{"compound": "ordered ScAl₀.₅Ga₀.₅", "space_group": "Fm3̄m", "method": "r2SCAN", "remark": "without LO-TO splitting", "highest zone-center phonon frequency [cm-1]": 286}
{"compound": "RbH₂I", "space_group": "Pmmn", "system": "on the lattice of CsH2I", "method": "rVV10", "remark": "without LO-TO splitting", "highest zone-center phonon frequency [cm-1]": 4205}